r2SCAN meta-GGA run on Co2Ni9Pd [P4/mmm] finished: mean Bader charge on cobalt atoms = 0.23 e, mean Bader charge on nickel atoms = -0.01 e, mean Bader charge on palladium atoms = -0.39 e
r2SCAN meta-GGA run on Hf2PdPt [Pmn21] finished: mean Bader charge on hafnium atoms = 1.75 e, mean Bader charge on palladium atoms = -1.45 e, mean Bader charge on platinum atoms = -2.06 e
r2SCAN meta-GGA run on AgErO8W2 [C2/m] finished: mean Bader charge on silver atoms = 0.75 e, mean Bader charge on erbium atoms = 2.31 e, mean Bader charge on tungsten atoms = 3.07 e, mean Bader charge on oxygen atoms = -1.15 e
r2SCAN meta-GGA run on Hf2Cu3Ag [P4mm] finished: mean Bader charge on hafnium atoms = 1.41 e, mean Bader charge on copper atoms = -0.68 e, mean Bader charge on silver atoms = -0.79 e
r2SCAN meta-GGA run on AuRhS2 [R-3m] finished: mean Bader charge on gold atoms = 0.16 e, mean Bader charge on rhodium atoms = 0.64 e, mean Bader charge on sulfur atoms = -0.40 e
r2SCAN meta-GGA run on Hf7ZrO16 [P-1] finished: mean Bader charge on hafnium atoms = 2.73 e, mean Bader charge on zirconium atoms = 2.69 e, mean Bader charge on oxygen atoms = -1.36 e
r2SCAN meta-GGA run on C2Ca5Se [Cm] finished: mean Bader charge on calcium atoms = 0.78 e, mean Bader charge on carbon atoms = -0.93 e, mean Bader charge on selenium atoms = -1.55 e
r2SCAN+rVV10 run on C2H10K4N2OPbSe4 [P-1] finished: mean Bader charge on potassium atoms = 0.82 e, mean Bader charge on lead atoms = 0.93 e, mean Bader charge on carbon atoms = 0.35 e, mean Bader charge on oxygen atoms = -1.29 e, mean Bader charge on nitrogen atoms = -1.14 e, mean Bader charge on hydrogen atoms = 0.27 e
r2SCAN meta-GGA run on La2Mn2C2N [C2/m] finished: mean Bader charge on lanthanum atoms = 1.56 e, mean Bader charge on manganese atoms = 0.90 e, mean Bader charge on carbon atoms = -1.64 e, mean Bader charge on nitrogen atoms = -1.64 e
r2SCAN meta-GGA run on CeCo4EuSi4 [P4/mmm] finished: mean Bader charge on cerium atoms = 1.54 e, mean Bader charge on europium atoms = 1.39 e, mean Bader charge on cobalt atoms = -0.57 e, mean Bader charge on silicon atoms = -0.16 e
r2SCAN meta-GGA run on BaCuF4 [Cmc21] finished: mean Bader charge on barium atoms = 1.75 e, mean Bader charge on copper atoms = 1.38 e, mean Bader charge on fluorine atoms = -0.78 e
r2SCAN meta-GGA run on Ag3Pt8Y [R3m] finished: mean Bader charge on yttrium atoms = 1.93 e, mean Bader charge on platinum atoms = -0.37 e, mean Bader charge on silver atoms = 0.34 e
r2SCAN+rVV10 run on NbS5V [P21/m] finished: mean Bader charge on niobium atoms = 1.87 e, mean Bader charge on vanadium atoms = 1.56 e, mean Bader charge on sulfur atoms = -0.68 e
r2SCAN+rVV10 run on C19H10BrCl3O [P-1] finished: mean Bader charge on carbon atoms = 0.06 e, mean Bader charge on hydrogen atoms = 0.08 e, mean Bader charge on oxygen atoms = -1.18 e, mean Bader charge on bromine atoms = -0.07 e, mean Bader charge on chlorine atoms = -0.20 e
r2SCAN+rVV10 run on C21H16O2S [P1] finished: mean Bader charge on carbon atoms = 0.06 e, mean Bader charge on hydrogen atoms = 0.06 e, mean Bader charge on oxygen atoms = -1.16 e, mean Bader charge on sulfur atoms = 0.06 e
r2SCAN meta-GGA run on Cu3RhZn6 [P21/m] finished: mean Bader charge on rhodium atoms = -0.64 e, mean Bader charge on copper atoms = -0.16 e, mean Bader charge on zinc atoms = 0.19 e
r2SCAN meta-GGA run on BaSc4Al5 [P4/mmm] finished: mean Bader charge on barium atoms = 0.89 e, mean Bader charge on scandium atoms = 1.29 e, mean Bader charge on aluminum atoms = -1.21 e
r2SCAN+rVV10 run on Ba2BiNa2Sb [P-6m2] finished: mean Bader charge on sodium atoms = 0.76 e, mean Bader charge on barium atoms = 1.26 e, mean Bader charge on bismuth atoms = -2.00 e, mean Bader charge on antimony atoms = -2.04 e
r2SCAN+rVV10 run on Hg2S2SeTl6 [C2/m] finished: mean Bader charge on mercury atoms = -0.08 e, mean Bader charge on thallium atoms = 0.49 e, mean Bader charge on selenium atoms = -0.85 e, mean Bader charge on sulfur atoms = -0.95 e
r2SCAN meta-GGA run on dicalcium aluminosilicate [P21] finished: mean Bader charge on calcium atoms = 1.65 e, mean Bader charge on aluminum atoms = 2.56 e, mean Bader charge on silicon atoms = 3.31 e, mean Bader charge on oxygen atoms = -1.67 e
r2SCAN+rVV10 run on C10H6N2O4 [C2/c] finished: mean Bader charge on carbon atoms = 0.36 e, mean Bader charge on hydrogen atoms = 0.12 e, mean Bader charge on oxygen atoms = -0.85 e, mean Bader charge on nitrogen atoms = -0.47 e
r2SCAN meta-GGA run on NiPdAs [P4/nmm] finished: mean Bader charge on nickel atoms = 0.14 e, mean Bader charge on palladium atoms = -0.02 e, mean Bader charge on arsenic atoms = -0.12 e
r2SCAN meta-GGA run on Co5GaSc12 [Immm] finished: mean Bader charge on scandium atoms = 1.18 e, mean Bader charge on cobalt atoms = -2.33 e, mean Bader charge on gallium atoms = -2.53 e
r2SCAN meta-GGA run on Nb4Ni4P4V [I4/m] finished: mean Bader charge on niobium atoms = 1.13 e, mean Bader charge on vanadium atoms = 0.76 e, mean Bader charge on nickel atoms = -0.10 e, mean Bader charge on phosphorus atoms = -1.23 e